Relaxed structures from a DFT study of a Si dangling bond (backed by three Si, a centre of the Pb family) near the interface of SiO2 on Si(001) (model 2)

They can include metastable forms and reference structures, such as a clean host or a free molecule. Learned potentials proposed many of the starting structures, and made any amorphous part.

A reaction's end (H9NO84Si167), relaxed in HSE06:
261
Lattice="12.1738 0 0 0 12.1738 0 0.0833 -0.0539 29.9199" pbc="T T T"
H 3.375 0.537 0.075
H 3.008 2.114 0.057
H 12.1 8.152 0.087
Si 9.058 6.944 0.229
Si 7.036 10.737 0.548
N 3.376 1.374 0.646
Si 4.104 5.226 0.683
O 7.837 7.916 0.689
Si 0.887 0.401 0.858
O 8.6 5.561 0.93
Si 10.094 3.001 1.105
O 3.828 6.764 1.083
Si 11.138 7.753 1.127
Si 4.998 1.805 1.182
O 1.895 11.31 1.159
Si 0.018 4.136 1.261
Si 10.879 11.631 1.303
O 2.95 9.055 1.899
Si 7.301 8.832 1.957
Si 6.109 0.035 2.215
Si 8.732 4.574 2.228
Si 1.062 2.343 2.324
Si 4.737 3.751 2.396
Si 3.516 7.619 2.437
Si 9.883 1.146 2.501
Si 12.028 6.084 2.513
Si 10.958 9.643 2.5
Si 2.45 10.505 2.47
H 2.182 0.551 3.238
H 1.536 0.242 3.502
Si 6.739 4.266 3.55
Si 5.571 7.983 3.513
Si 7.888 0.657 3.644
Si 9.001 9.174 3.648
Si 4.325 11.46 3.614
Si 2.935 2.989 3.682
Si 1.779 6.661 3.74
Si 10.244 5.447 3.842
Si 11.589 1.81 3.913
Si 0.589 10.171 3.882
Si 6.118 6.115 4.907
Si 3.687 1.15 4.991
Si 7.29 2.471 5.007
Si 4.924 9.692 5.02
Si 8.46 10.99 5.027
Si 2.383 4.816 5.063
Si 9.61 7.337 5.066
Si 10.938 3.653 5.188
Si 1.199 8.395 5.213
Si 12.171 12.084 5.167
Si 4.278 5.468 6.317
Si 1.877 0.55 6.419
Si 5.477 1.826 6.371
Si 9.085 3.026 6.45
Si 7.832 6.693 6.425
Si 3.088 9.083 6.416
Si 6.679 10.35 6.414
Si 10.29 11.524 6.433
Si 0.602 4.256 6.495
Si 11.471 7.862 6.458
Si 6.079 0.002 7.749
Si 4.866 3.654 7.73
Si 9.715 1.186 7.781
Si 1.235 2.383 7.774
Si 8.476 4.864 7.783
Si 12.124 6.069 7.834
Si 3.667 7.26 7.753
Si 7.259 8.524 7.779
Si 10.914 9.711 7.796
Si 2.466 10.912 7.78
Si 7.901 0.572 9.124
Si 11.571 1.765 9.123
Si 3.05 3.027 9.12
Si 6.668 4.24 9.141
Si 1.818 6.705 9.126
Si 5.447 7.908 9.141
Si 9.088 9.106 9.137
Si 0.604 10.321 9.117
Si 4.274 11.564 9.126
Si 10.301 5.444 9.166
Si 3.654 1.196 10.496
Si 7.271 2.378 10.473
Si 10.931 3.583 10.469
Si 2.428 4.865 10.459
Si 6.085 6.093 10.484
Si 9.713 7.304 10.496
Si 1.212 8.526 10.508
Si 4.855 9.75 10.493
Si 8.513 10.935 10.498
Si 12.182 12.122 10.512
Si 9.105 2.944 11.814
Si 0.588 4.241 11.787
Si 4.259 5.475 11.818
Si 6.681 10.361 11.842
Si 1.847 0.556 11.873
Si 5.47 1.782 11.871
Si 7.898 6.72 11.855
Si 11.533 7.93 11.854
Si 3.03 9.18 11.865
Si 10.353 11.492 11.871
Si 1.238 2.433 13.132
Si 8.492 4.811 13.085
Si 12.112 6.061 13.126
Si 3.677 7.33 13.136
Si 9.701 1.122 13.208
Si 4.893 3.651 13.172
Si 7.342 8.595 13.213
Si 10.973 9.713 13.321
Si 2.421 10.937 13.346
Si 6.022 12.118 13.264
Si 11.589 1.784 14.44
Si 1.791 6.733 14.37
Si 3.071 3.031 14.489
Si 6.735 4.255 14.519
Si 10.262 5.411 14.455
Si 5.51 7.954 14.5
Si 7.862 0.505 14.593
Si 9.125 9.159 14.694
Si 4.257 11.493 14.746
Si 0.593 10.339 14.763
Si 2.535 4.977 15.675
Si 7.394 2.432 15.841
Si 10.965 3.586 15.767
Si 6.351 6.196 15.795
Si 9.393 7.103 15.849
Si 12.147 0.14 16.005
Si 3.657 1.28 15.95
Si 1.154 8.339 15.966
Si 4.856 9.562 16.105
Si 8.481 10.974 16.148
O 7.863 6.647 16.414
Si 0.603 4.479 16.932
Si 4.221 6.029 17.001
Si 11.475 7.279 17.108
Si 10.099 0.263 17.23
Si 5.557 1.986 17.182
Si 9.346 2.588 17.172
Si 1.785 0.92 17.333
Si 3.212 8.214 17.273
Si 6.74 9.959 17.537
O 12.105 5.843 17.57
O 5.312 3.337 18.052
O 6.013 0.849 18.239
H 2.155 11.97 18.228
Si 1.46 3.011 18.499
O 11.322 8.067 18.51
O 9.131 3.35 18.634
Si 4.271 4.406 18.674
O 3.02 8.513 18.882
O 2.894 3.613 19.005
Si 6.022 11.615 19.013
O 9.933 10.159 19.174
Si 7.282 8.401 19.348
O 8.833 7.859 19.428
Si 10.498 11.656 19.39
O 6.263 7.128 19.495
Si 10.251 8.635 19.548
O 4.541 11.388 19.632
O 0.499 2.95 19.801
O 12.066 11.702 19.844
O 4.876 4.943 20.073
Si 8.916 3.207 20.236
O 7.075 11.706 20.244
O 7.906 1.985 20.519
Si 2.96 8.329 20.49
O 9.653 0.073 20.64
Si 5.39 6.36 20.642
H 7.056 9.221 20.56
O 2.331 0.025 20.793
O 10.332 2.893 20.939
O 1.462 7.914 20.928
Si 8.128 0.468 21.02
O 8.265 4.501 20.966
O 4.088 7.267 20.992
O 10.988 8.63 20.973
Si 3.659 11.279 20.975
Si 11.911 2.76 21.2
O 3.264 9.738 21.201
Si 0.756 12.11 21.164
Si 12.225 7.9 21.716
O 0.18 1.315 21.765
O 11.766 6.36 21.814
O 6.323 5.983 21.921
O 4.535 11.74 22.242
O 0.129 3.842 22.314
Si 7.371 4.795 22.298
O 0.648 10.977 22.281
H 7.945 0.329 22.466
O 6.636 3.423 22.769
Si 12.04 5.282 22.968
O 0.151 8.626 23.169
O 8.284 5.25 23.562
Si 0.072 10.199 23.552
O 1.183 5.764 23.745
Si 4.612 0.031 23.779
O 5.014 1.587 23.763
O 10.733 10.718 23.795
O 10.843 5.325 24.033
Si 6.157 2.655 24.112
O 3.166 11.963 24.46
Si 9.446 4.811 24.607
O 5.725 11.404 24.614
O 9.575 3.196 24.698
O 0.999 10.5 24.849
O 8.217 10.653 24.756
O 7.371 1.879 24.87
O 3.265 5.211 25.04
O 5.624 6.377 24.982
O 6.339 8.894 24.957
Si 9.741 11.084 25.016
O 5.516 3.76 25.088
O 9.698 0.532 25.188
Si 1.683 5.401 25.219
Si 6.743 10.407 25.342
Si 8.899 1.924 25.424
Si 4.775 5.112 25.513
Si 2.398 11.002 25.499
O 1.021 3.977 25.656
Si 6.066 7.628 25.901
O 3.333 9.741 25.886
O 9.205 5.474 26.069
O 1.314 6.623 26.219
O 10.288 10.155 26.221
O 2.888 2.386 26.719
O 7.403 7.275 26.734
O 0.436 1.562 26.841
Si 1.366 2.91 26.829
O 2.123 11.755 26.898
O 8.933 2.231 27.005
O 4.88 7.948 26.95
O 6.691 10.562 26.971
O 4.757 5.159 27.13
H 3.641 2.763 27.18
Si 8.301 6.053 27.281
Si 3.751 9.04 27.291
O 12.029 8.497 27.502
Si 1.121 7.449 27.601
Si 11.115 9.855 27.567
Si 0.867 0.221 27.679
O 7.329 4.854 27.78
O 11.98 11.196 27.818
O 2.444 8.336 27.926
O 5.513 2.932 28.09
O 1.087 3.707 28.191
Si 5.804 4.528 28.171
O 5.62 0.329 28.32
O 4.438 10.116 28.307
Si 5.879 10.889 28.361
O 9.341 0.133 28.5
Si 9.022 1.718 28.516
O 9.168 6.609 28.535
O 0.973 6.306 28.757
O 10.008 9.771 28.77
Si 6.027 1.724 29.058
O 1.184 0.703 29.189
O 7.611 1.889 29.26
Si 1.307 4.807 29.332
O 10.029 2.611 29.404
O 5.487 5.132 29.625
Si 9.405 11.079 29.597
O 2.884 4.673 29.768
